DFT results

MACE-MPA-0 (machine-learned potential) gives Ni5TiS2 (space group I4/mmm) (remark: doubtful: it includes the strain energy of another functional's geometry) an E_f of -0.4 eV/atom.